At the transition-state theory on optB88-vdW//r2SCAN+rVV10 (no better than guessing on published processes) level, the initial uptake of PCl3 with no inhibitor on Si0.5Ge0.5(100)-(2×1), with one Cl on each dimer atom versus amorphous SiO2 with 4.1 OH per nm² (precursor gas at 10 Pa) (remark: r2SCAN+rVV10 missed its lab check on sticking probabilities; first steps on ideal surfaces, not a film's selectivity; one patch of a glass that a learned potential made; the limits are for a further step that takes 1 s or no time; the slab has a lower form; this approach missed its lab check on selectivity) shows a lower limit of log10 of the uptake-rate selectivity for Cl-terminated SiGe over SiO2 at 400 °C of -12.8, a lower limit of log10 of the uptake-rate selectivity for Cl-terminated SiGe over SiO2 at 500 °C of -12.9, a lower limit of log10 of the uptake-rate selectivity for Cl-terminated SiGe over SiO2 at 600 °C of -13.0, a high end of the range of log10 uptake rate ratios for Cl-capped SiGe over SiO2 at 400 °C of -6.3, a high end of the range of log10 uptake rate ratios for Cl-capped SiGe over SiO2 at 500 °C of -5.5 and a high end of the range of log10 uptake rate ratios for Cl-capped SiGe over SiO2 at 600 °C of -4.9.